DFT results

Within r2SCANh, W2Bi4O11Te (space group P2/c) is found to have a volume of 15 Å³/atom.
CoTiO3 (space group R3c) was studied in DFT (r2SCAN), where its shear modulus equals 67 GPa and its Young's modulus equals 181 GPa.